Within DLPNO-CCSD(T)/CBS//B3LYP-D4 plus ωB97M-V/SMD solvation, the aqueous oxidation of the Si-Si bond of SiH2F-SiH3 (a cluster model of silicon) by ClO⁻ (3 further explicit waters, etchant at 1 mol/L, multistep oxidation) (remark: this method missed its lab check) is found to have a ΔG(separated reactants → reactant complex) at 25 °C of 43.2 kJ/mol, a G(adduct intermediate) − G(separated reactants) at 25 °C of -1.2 kJ/mol, a Gibbs energy of the second transition state relative to the separated reactants (Si-O forms, Si-Si breaks and O-Cl breaks, 25 °C) of 25.5 kJ/mol and a Gibbs energy ΔG of the post-reactive complex relative to the reactants at infinite separation (25 °C) of -485.7 kJ/mol.
An N atom (in C7H12NOZr; bonded to 2 C and Zr, and to Hf of the surface) of the adsorbed product of the step O-Zr(C5H5)(NMe2)2* + H2O → O-Zr(C5H5)(NMe2)(OH)* + HNMe2 (earlier: ZrCp(NMe2)3 binds at O-H and loses NMe2 as HNMe2) on hydroxylated monoclinic HfO2(-111), with 2.3 terminal OH and 2.3 bridging OH per nm² (coverage 0.76 per nm²) was studied in HSE06 ΔSCF on r2SCAN+rVV10 geometries (remark: not checked against measurements; the product may have lower forms), where its nitrogen 1s core-level binding-energy shift relative to gas-phase CpZr(NMe2)3 N bonded to 2 C and Zr, averaged over 3 atoms equals 0.36 eV.
Within r2SCAN+rVV10//rev-vdW-DF2, CH3/Si-terminated NbSi2(10-12) with an Nb precoverage of 16.9 nm⁻² (in-plane cell area 1.53 nm²) (remark: the same calculation in rev-vdW-DF2 missed its lab check on clean surfaces; the surface itself rearranges; the layer rearranges into a lower form than its reference; an adsorbed state may be short-lived; the layer is metastable) is found to have an E_ads (negative if bound) of -2.70 eV and a coverage-induced change in adsorption energy from the clean surface (positive if weaker) of -0.18 eV.
Within rev-vdW-DF2, Al(CH2CHCH2)(C2H5)/Ni2Al3(10-11) (Al-terminated) is found to have a shortest aluminum-aluminum bond from adsorbate to surface of 2.58 angstrom, a minimum adsorbate–surface C–Al distance of 2.05 angstrom, a maximum Al–C bond distance in the adsorbate of 2.38 angstrom and a longest intra-adsorbate C-C bond length of 1.55 angstrom.
An O atom (bonded to 1 In and 3 Zn; 3.34 Å from the defect) at an O vacancy holding two H (charge +2; as one H on metal and a hydroxyl; the missing O was bonded to 3 In and 1 Zn; nearest metals Zn at 1.9 Å, In at 2.1 Å, In at 2.2 Å, Ga at 3.7 Å and In at 3.8 Å) in amorphous phase of In-Ga-Zn-O with 2:1:2 cation stoichiometry was studied in HSE06 on r2SCAN geometries (remark: such values missed their lab check; a learned potential made the glass), where its ¹⁷O quadrupolar coupling constant C_Q equals 2.91 MHz.
a perovskite-type BaTiO3/BaSnO3 superlattice with (110) interfaces (alternating 2 and 2 cation planes, zero stress) was studied in r2SCAN+rVV10 (remark: not checked against measurements), where its energy measured from the phase-separated perovskites 0.5 BaTiO3 + 0.5 BaSnO3 equals 0.7 meV per formula unit.
magnesium- and vanadium-codoped wurtzite AlN, with 25% and 12.5% of cation sites occupied, respectively (zero pressure, single Al30Mg12V6N48 SQS realization, uniform (no nucleation or domain walls) switching through the layered hexagonal structure) was studied in r2SCAN+rVV10, where its anion switching displacement relative to the cations (mean) equals 1.157 angstrom and its mean effective charge of an anion over its switching displacement equals -3.03 e.
the transition state of the gas-phase protolysis WO2Cl2 + (CH3)3CNH2 → WO2((CH3)3CNH)Cl + HCl (on the singlet potential energy surface) was studied in ωB97X-D3(BJ), where its magnitude of the imaginary wavenumber equals 400 cm⁻¹ and its Hirshfeld charge of the first reactant fragment equals -0.20 e.
pentatitanium trisilicide (P63/mcm) (Mn5Si3 structure, under uniaxial tensile stress along [0001]) was studied in GGA-PBEsol, where its tensile Cauchy stress σ at a strain of 1% equals 2.62 GPa, its tensile Cauchy stress σ at a strain of 2.5% equals 6.26 GPa, its tensile Cauchy stress σ at a strain of 5% equals 11.6 GPa and its tensile Cauchy stress σ at a strain of 7.5% equals 16.0 GPa.
Within RPBE on rescaled r2SCAN geometries, Ar bound to the Ru vacancy in Al3Ru2 (I4/mmm) (Ar coordinated by 9 Al and 5 Ru, vacancy formation energy included, Ar referenced to Ar gas and removed Ru to elemental Ru) (remark: not checked against measurements) is found to have a solution energy without ZPE correction of 8.48 eV and a solution energy including r2SCAN zero-point energy of 8.51 eV.
Within GGA-PBEsol, a single Co adatom on Cu(100) covered by one pseudomorphic Zn layer (remark: not checked against measurements; the adatom is metastable, as it's lower once it enters or rearranges the surface; the adatom is partly embedded, or the surface buckles under it; the added element's arrangement is assumed) is found to have a hopping barrier along the easiest diffusion direction of 0.564 eV and an activation barrier for atomic exchange between the adatom and the surface layer of 0.562 eV.
F loss from WOF4* to give WOF3* and F* on the Si-terminated (112) facet of tetragonal-phase WSi2 already carrying 5.6 I adatoms per nm² (in-plane cell area 1.24 nm²) was studied in rev-vdW-DF2 (remark: this method missed its lab check on clean surfaces' barriers; the layer has a lower arrangement that the search missed; the surface itself rearranges; the layer rearranges into a higher form than its reference, and a lower one may exist; may include a further rebuilding of the surface; it binds differently on the clean surface; the clean surface's value is doubtful), where its ΔΔE_TS (covered − clean, each vs. gas phase) equals 1.21 eV.
Within r2SCAN+rVV10, the ligand transfer F* + Sn(acac)2 → acac* + SnF(acac), which hands acac to a top Hf atom (originally bonded to 6 F) on a-HfOF2 (surface area of 1.39 nm² per cell) (remark: one site of one small amorphous model) is found to have a QTAIM charge of the reacting F atom in the transition state of -0.69 e, a QTAIM charge of the reacting Hf atom in the transition state of 2.90 e and a QTAIM charge of the reacting Sn atom in the transition state of 1.49 e.
The etch step (*Si)3SiCl + Br(g) → (*Si)2SiBrCl + *Si• (Br• breaking the Si-Si back bond) on Si(111), with one Cl on each top Si atom (1.15 nm² cell) was studied in r2SCAN+rVV10 (remark: this method missed its lab check on barriers; semilocal DFT tends to lower or remove radicals' barriers; without the halogen atom's spin-orbit coupling), where its energy of the transition state relative to the isolated reactants equals 0.75 eV.
the transition state of the gas-phase ligand exchange Ta(CH3O)5 + AlCl3 → Ta(CH3O)4Cl + Al(CH3O)Cl2 (singlet path, step 1 of 2) was studied in ωB97X-D3(BJ), where its r_Ta–O (bond cleaved in the reaction) equals 2.14 angstrom, its MBO of the Ta–O bond that breaks in the reaction equals 0.48, its r_Al–Cl (bond cleaved in the reaction) equals 2.12 angstrom, its MBO of the Al–Cl bond that breaks in the reaction equals 1.06, its distance between the Ta and Cl atoms that become bonded in the reaction equals 3.78 angstrom and its Ta-Cl MBO (bond formed on reaction) equals 0.06.
The band of the rock of CH3 bonded to C (mixed with the twist of CH2 bonded to C and Ir; the lower in wavenumber of 2 such; 2 modes per cell) at the reacting site before the step Et* + H* → C2H6 (earlier: C2H6 dissociates at a bond to H) on bare Ir(111) surface (in-plane cell area of 1.0 nm²) was studied in r2SCAN+rVV10, where its relative weight of the specified vibration in the band equals 60 %.
gaseous Se(NH2)(NEt2) (name: amido(diethylamido)selenium) was studied in binary-encounter-Bethe (BEB) theory on Hartree-Fock orbitals with an ωB97M-V threshold (remark: not checked against measurements), where its rate coefficient for ionization by electron impact (Maxwell–Boltzmann distribution, k_BT_e = 2 eV) equals 6.5e-16 m³/s, its rate coefficient for ionization by electron impact (Maxwell–Boltzmann distribution, k_BT_e = 3 eV) equals 4.5e-15 m³/s, its rate coefficient for ionization by electron impact (Maxwell–Boltzmann distribution, k_BT_e = 5 eV) equals 2.7e-14 m³/s and its rate coefficient for ionization by electron impact (Maxwell–Boltzmann distribution, k_BT_e = 10 eV) equals 1.3e-13 m³/s.
Within transition-state theory with Eckart tunneling on ωB97M-V//ωB97X-D3(BJ), the ligand-exchange pathway from MoO2Cl2 + Ga(CH3)3 to MoO2(CH3)Cl + Ga(CH3)2Cl in the gas phase (remark: not checked against measurements; overstated, as the saddle lies below the reactants) is found to have a log₁₀[k∞(100 °C)/(cm³ molec⁻¹ s⁻¹)] of -15.9, a log₁₀[k∞(200 °C)/(cm³ molec⁻¹ s⁻¹)] of -15.7, a log₁₀[k∞(300 °C)/(cm³ molec⁻¹ s⁻¹)] of -15.6 and a log₁₀[k∞(400 °C)/(cm³ molec⁻¹ s⁻¹)] of -15.5.
A W atom (in F4W; bonded to 4 F, and to 2 O of the surface) of the adsorbed product of the step O-H* + O-WF5* → (O)2WF4* + HF (earlier: WF6 binds at O-H and loses F as HF) on (101)-oriented α-cristobalite SiO2 with a single-silanol surface concentration of 4.9 × 10¹⁴ cm⁻² (adsorbed at an areal density of 0.61/nm²) was studied in r2SCAN+rVV10 (remark: the product may have lower forms), where its minimum bond distance r_min(W–F) equals 1.85 angstrom, its max. W-F bond distance equals 1.87 angstrom, its interatomic distance of the W-O bond (adsorbate to substrate) equals 1.86 angstrom and its z coordinate relative to the highest non-hydrogen atom of the slab without adsorbate equals 1.0 angstrom.
A Si_In-Ti_In pair in bixbyite indium(III) oxide (Ia-3) (charge +2, C1 symmetry, local vibrational mode: the 3rd highest of 5 found about its light atoms) was studied in RPBE at r2SCAN's lattice (remark: its lab check passed, but had no case like this), where its harmonic frequency ω equals 714 cm⁻¹.
Within PBEsol on r2SCAN geometries, a Zr_Nb center in N3Nb4 (I4/mmm) (most favorable crystallographically distinct site, rich conditions limited only by the pure elements or spontaneous vacancies, no other intermetallics or compounds included) (remark: not checked against measurements) is found to have a solution energy of Zr under Nb-rich conditions, relative to bulk Zr of -1.06 eV and a solution energy of Zr under N-rich conditions, relative to bulk Zr of -3.10 eV.
Within DLPNO-CCSD(T)/CBS//B3LYP-D4 plus ωB97M-V/SMD solvation, the reaction HOCl + SiH2(OH)(AsH2) → HCl + SiH2(OH)(OAsH2) in aqueous solution (in pure water, 1 M undissociated molecules, continuum solvation only) (remark: checked against only a few measurements) is found to have a change in Gibbs energy on reaction at 25 °C of -302.1 kJ/mol.
Within HSE06 ΔSCF, a Si atom (bonded to 3 O at 1.61 to 1.62 Å and 1 Si at 2.35 Å; bonded to the added O; 0.1 Å into the Si from the Si/SiO2 interface at the channel's upper face) at interstitial O (charge 0; 1.4 Å into the amorphous SiO2 from the Si/SiO2 interface at the channel's upper face) in a stack of HfO2/SiO2/Si(001) (remark: atoms' shifts narrowly missed their lab check; one small model of the interface; atoms move off their sites; the frozen core made Si's shifts 12% too large in test molecules) is found to have a Si 2p binding energy shift with respect to the average in the interior of defect-free silicon of 2.44 eV.
Al on Si's site next to Al on Si's site in Si2N2O (Cmc21) (charge +1, spin 3/2, about C1 symmetry, nucleus: Al with 1 O at 1.67 Å and 3 N at 1.79 to 1.89 Å, part of the defect, 1.88 Å from the atom with the most spin) was studied in PBEsol on HSE06 geometries (remark: not a gapped ground state in this method), where its aluminum-27 nuclear quadrupole coupling eQV_zz/h equals -8.93 MHz and its Voronoi atomic spin population ρ equals 0.000 electrons.
Within DD-PBE0 on r2SCAN geometries, an extra La atom in amorphous ZrSiO4 (charge +3, mean over cells) (remark: not checked against measurements; a learned potential made the glass) is found to have a ΔE‡ for 10 Å migration from the lowest-energy site of 3.23 eV.
Within LAK on r2SCAN geometries, a Zn atom (bonded to 4 O; to 5 O without the defect; 2.38 Å from the defect) at an O vacancy (charge +2; the missing O was bonded to 1 In, 2 Ga and 1 Zn; nearest metals In at 2.0 Å, Ga at 2.3 Å, Zn at 2.4 Å, Ga at 2.4 Å and In at 2.7 Å) in amorphous In-Ga-Zn oxide (In:Ga:Zn = 1:3:2) (remark: such values missed their lab check; a learned potential made the glass; includes a lasting rearrangement of the glass) is found to have a ⁶⁷Zn quadrupole coupling C_Q (eQV_zz/h) of 28.6 MHz.
N2O* decomposition to NO* + N* over Rh(111) in the presence of coadsorbed ethylcyclopentadienyl (EtCp) at 1.9 nm⁻² (in-plane cell area 1.57 nm²) was studied in harmonic transition-state theory on optB88-vdW//rev-vdW-DF2 (remark: the same calculation in rev-vdW-DF2 missed its lab check on clean surfaces' barriers), where its log10 kf(200 °C) in s⁻¹ equals 7.5, its log10 kf(300 °C) in s⁻¹ equals 8.4, its log10 kf(400 °C) in s⁻¹ equals 9.1, its log10 kb (s⁻¹ per site, unit coverages) at 300 °C equals -5.2 and its log10 of the reactive uptake coefficient at 300 °C, excluding site blocking by the layer equals -0.1.
Within rev-vdW-DF2, an ordered monolayer of the alkyne C10H18 (R-C≡CH → RCC* + ½ H2, R = octyl) on bare (110) surface of RuAl (molecules packed at 3.99 per nm², 1 to a cell) (remark: this kind of calculation missed its lab check; r2SCAN+rVV10's magnetism here may be an artefact; such tilts were far too large) is found to have a cant angle of the chains from the surface normal of 44 degrees.
A Fe_i center in alpha-aluminum oxide (net magnetization 2 μB (q = +4), 1 μB (q = +3)) was studied in HISS (remark: an unsure charge correction), where its configuration coordinate displacement ΔQ for the +4/+3 transition equals 1.01 amu^½ Å and its largest single-atom relaxation between charge states +4 and +3 equals 0.07 angstrom.
Within PBEsol ΔSCF on r2SCAN+rVV10 geometries, a Si atom (in SiH; bonded to H, and to 3 Pt of the surface) of reacted SiH2I2 (split into SiH (on Pt), H (on Pt) and 2 × I (on Pt)) on pristine Pt(111) (adsorbed at an areal density of 0.94/nm²) (remark: not checked against measurements; other products may be lower) is found to have a work-function-corrected Si 2p3/2 BE shift (adsorbate-free surface Φ added) relative to Si coordinated by 2 H and 2 I in gas-phase SiH2I2 of -2.40 eV.
Within LC-ωPBE-D3(BJ)/SMD//B3LYP-D4, the reaction in which two HF molecules split the Si–O bond of Si(CH3)2(OH)–OSiH3 (a cluster model of a low-dielectric-constant organosilicate) in water (explicit solvation by 3 extra waters, 1 molar etchant in preassociated form, associative channel) (remark: this method missed its lab check) is found to have a Gibbs free energy barrier at 25 °C (largest rise from the reactants or any preceding minimum) of 78.5 kJ/mol and a log₁₀(k_TST/s⁻¹) per bond (25 °C, [preassociated etchant] = 1 M) of -1.0.
the decomposition CH3NC(CH2)NCH2* → CH3NC(CH2)N* + CH2* on θ-CuAl2(101) with Al/Cu termination was studied in harmonic transition-state theory on optB88-vdW//rev-vdW-DF2 (remark: the same calculation in rev-vdW-DF2 missed its lab check on barriers; a lower minimum than the products' lies just after the saddle), where its log10 kb (s⁻¹ per site, unit coverages) at 300 °C equals -1.1.